DFT results

Crystal; Space group; System; Functional; Volume [Å³ per atom]
Ta4IrCu3; Pmmm; [010] axis strained uniaxially by +2.25%; SG4; 15